First-principles data

## amorphous SiO2 with 4.1 OH per nm², band of the O-H stretch of OH bonded to Si (2 modes per cell) at the reacting site after the step O-H* + O-Ru(C5H5)* → (O)2Ru* + CpH (earlier: RuCp2 binds at O-H and loses Cp as CpH), 1.5 nm² cell
r2SCAN+rVV10 results
remark: such values missed their lab check in r2SCAN+rVV10; one small patch, and a learned potential made the glass; the product may have lower forms
harmonic wavenumber of the band's lowest mode: 3832 cm-1
harmonic wavenumber of the band's highest mode: 3859 cm-1

## Ge(100)-(2×1) surface made up of H–Ge–Ge–SH dimers with all SH groups on one side of the row, band of the rock of CH3 bonded to Si (the highest in wavenumber of 3 such; 3 modes per cell) at the reacting site after the step S-H* + SiMe3(NMe2) → S-SiMe3* + HNMe2, cell area 1.3 nm²
r2SCAN+rVV10 results
remark: the product may have lower forms
harmonic wavenumber of the band's lowest mode: 847 cm-1
harmonic wavenumber of the band's highest mode: 857 cm-1

## adsorbate-free Ru(0001), band of the umbrella of CH3 bonded to Ru and Si (2 modes per cell) at the reacting site after the step SiHMe3 → SiMe3* + H*, cell area 1.0 nm²
r2SCAN+rVV10 results
remark: such values missed their lab check in r2SCAN+rVV10; the product may have lower forms
harmonic wavenumber of the band's lowest mode: 1292 cm-1
harmonic wavenumber of the band's highest mode: 1305 cm-1

## β-Si3N4(0001) with 6.0 NH2 and 6.0 NH per nm², band of the C-H stretch of CH bonded to two C and Ru (the lower in wavenumber of 2 such; 2 modes per cell) at the reacting site after the step Ru(chd)(CO)3 → Ru(chd)(CO)2* + CO (chd = 1,3-cyclohexadiene), 1.5 nm² cell
r2SCAN+rVV10 results
remark: such values missed their lab check in r2SCAN+rVV10; the product may have lower forms
harmonic wavenumber of the band's lowest mode: 3103 cm-1
harmonic wavenumber of the band's highest mode: 3108 cm-1

## H/Si(110) (H-capped everywhere but the reacting site), band of the bend of SiH bonded to Ge and two Si (2 modes per cell) beside the reacting site before the step SiH2Cl2(g) → SiH2Cl* + Cl* (at two bonded surface atoms (bare Ge and bare Ge)), cell area 1.3 nm²
r2SCAN+rVV10 results
harmonic wavenumber of the band's lowest mode: 609 cm-1
harmonic wavenumber of the band's highest mode: 642 cm-1